1. single gas-phase pair of neutral Ba and Ta atoms, lowest-lying state found, measured from the free-atom dissociation limit: scalar-relativistic PBE0 (remark: not checked against measurements) interaction energy (0.4 Å apart) 8595.4 eV, interaction energy (0.45 Å apart) 5937.4 eV, interaction energy (0.5 Å apart) 4245.9 eV, interaction energy (0.6 Å apart) 2326.2 eV, interaction energy (0.7 Å apart) 1332.5 eV, interaction energy (0.8 Å apart) 791.6 eV
2. gas-phase reaction of CpNi(η³-C3H5) with BH3 to give CpNiH and BH2CH2CHCH2: collision-limit rate theory on PBE0-D3(BJ)//ωB97X-D3(BJ) (remark: not checked against measurements; no saddle was found, and the real rate may be far lower; needs a change of spin, so may be far slower) log10 of an upper bound on the rate constant in cm³ molecule⁻¹ s⁻¹ (100 °C, triplet path, high-pressure limit) -15.7, log10 of an upper bound on the rate constant in cm³ molecule⁻¹ s⁻¹ (200 °C, triplet path, high-pressure limit) -13.6, log10 of an upper bound on the rate constant in cm³ molecule⁻¹ s⁻¹ (300 °C, triplet path, high-pressure limit) -12.3, log10 of an upper bound on the rate constant in cm³ molecule⁻¹ s⁻¹ (400 °C, triplet path, high-pressure limit) -11.3
3. diamond cubic Si, O-B pair (O_i–B_Si), charge -1, C1 but nearly Cs symmetry, local vibrational mode: the 3rd highest of 5: RPBE at r2SCAN's lattice harmonic wavenumber (64-site cell, one k-point) 647 cm-1
4. α-quartz SiO2(0001) with 9.7 F per nm², etch step (*O)2SiF2 + ClF3(g) → (*O)SiF3 + *OClF2 (ClF3 breaking the Si-O back bond), cell area 1.44 nm²: HSE06-D3(BJ)//r2SCAN+rVV10 (remark: not checked against measurements; other bonds change too) reaction energy (from the separated reactants to the product) 0.72 eV
5. monoclinic (P21/c) ZrO2 with Zn on 3.12% of the cation sites and Mo on 3.12% of the cation sites, stress-free, one quasi-random Zr30ZnMoO64 cell: DFT (LDA) mean static permittivity (at fixed strain) 20.6, lowest principal static permittivity (at fixed strain) 16.8, middle principal static permittivity (at fixed strain) 21.5, highest principal static permittivity (at fixed strain) 23.4
6. TaN in No. 187, free-standing (0001) slab, 1.3 nm thick,, 9 atomic layers, Ta-terminated on both sides, T = 300 K, transport along [11-20]: DFT (r2SCAN) (remark: not checked against measurements; magnetic here, unlike the bulk, perhaps spuriously; functionals differ widely on its moments; another spin state competes) ballistic conductance per width (Fermi level shifted by -0.2 eV) 9.27 G₀/nm, ballistic conductance per width (Fermi level shifted by -0.1 eV) 7.61 G₀/nm, ballistic conductance per width (Fermi level shifted by +0.1 eV) 5.67 G₀/nm, ballistic conductance per width (Fermi level shifted by +0.2 eV) 5.01 G₀/nm
7. gaseous BHEt, name: ethylhydridoboron: ωB97M-V without VV10//ωB97X-D3(BJ) (remark: not checked against measurements) mean static electronic polarizability 6.86 Å³
8. W in No. 229, vacancy-trapped sulfur, S coordinated by 9 W, vacancy formation energy included, S from H2S releasing H2: RPBE on rescaled r2SCAN geometries (remark: not checked against measurements) solution energy (without zero-point energy) 2.79 eV, solution energy (with zero-point energy from r2SCAN) 2.70 eV
9. Nb5Te4 in No. 87, after r2SCAN structural relaxation: HSE06 + Boltzmann transport with a constant relaxation time (remark: the same calculation in r2SCAN missed its lab check on Hall coefficients for a constant mean free path; the mean Hall coefficient's sign depends on the scattering that is assumed) ordinary weak-field Hall coefficient at 295 K (negative if electron-like) (field along a) -1.60 ×10⁻¹⁰ m³/C, ordinary weak-field Hall coefficient at 295 K (negative if electron-like) (field along c) -4.68 ×10⁻¹⁰ m³/C, ordinary weak-field Hall coefficient at 295 K (negative if electron-like) (averaged over directions) -2.62 ×10⁻¹⁰ m³/C
10. hydroxylated m-HfO2(-111) (2.3 terminal OH/nm², 2.3 bridging OH/nm²), reaction HfCl4 → HfCl3* + Cl*, supercell area of 1.31 nm²: rev-vdW-DF2//r2SCAN+rVV10 (remark: r2SCAN+rVV10 missed its lab check on barriers; a higher saddle may lie on the way; other bonds change too) activation barrier (from the adsorbed state) 0.34 eV, transition-state energy (relative to the separated reactants) -2.14 eV
11. GaN in No. 186, substitutional Al on the Ga site at the (11-20) prismatic stacking fault, 1/2[1-101] shift, net charge 0 in units of the elementary charge: HSE06 on r2SCAN geometries (remark: not checked against measurements) segregation energy (on the site nearest the fault plane, negative if bound) 0.009 eV, segregation energy (on the lowest site near the fault, negative if bound) -0.054 eV
12. gas-phase reaction CO2 → CO + O: a collision-limit estimate on ωB97M-V//PBE0-D3(BJ) with Lindemann falloff (remark: not checked against measurements; the products need a change of spin) log10 of an upper bound on the rate constant in s⁻¹ (300 °C, in 100 Pa of N2) -37.5
13. low-density amorphous InGaZnO4 (5.53 g/cm³) containing one interstitial O2 molecule, site next to a void, relaxing at q = 0 to triplet O2 with no O–metal bonds: DD-PBE0 (remark: a learned potential made the glass; not checked against measurements, and a related check on crystals missed; one site in one model; includes a lasting rearrangement of the glass) transition level below conduction band (0/-2) 0.46 eV, transition level below conduction band (0/-1) 0.45 eV, transition level below conduction band (-1/-2) 0.46 eV
14. a free-standing (112) film of 8 cation layers cut from tetragonal (P42/nmc) ZrO2, indexed on a 3.6 × 3.6 × 5.2 Å cell, 2×1 cell, bare: r2SCAN+rVV10 (remark: not checked against measurements; it may have no barrier to the lower form; only metastable) surface energy (mean of both faces) 1.9 J/m², energy relative to the bulk monoclinic (P21/c) phase 611.0 meV per cation, energy above the lowest structure found for this film 30 meV per cation, magnitude of the difference between its faces' vacuum levels 0.00 eV
15. amorphous indium gallium oxide (1:1 In:Ga) with one O replaced by N, avg. over sites: HSE06 (relaxed in HSE06) (remark: a learned potential made the glass; not checked against measurements, and a related check on crystals missed) transition level below conduction band (+1/0) 0.65 eV, transition level below conduction band (0/-1) 0.89 eV, transition level above valence band (+1/-1) 1.94 eV, transition level above valence band (+1/0) 2.07 eV, transition level above valence band (0/-1) 1.82 eV
16. clean GaP(110), reaction N (adatom) + P (top layer) → N (top layer) + P (adatom) (an adatom's exchange into the top layer), 1.25 nm² cell: r2SCAN+rVV10 (remark: not checked against measurements) activation barrier (from an intermediate) 1.45 eV, reverse barrier (from an intermediate) 1.05 eV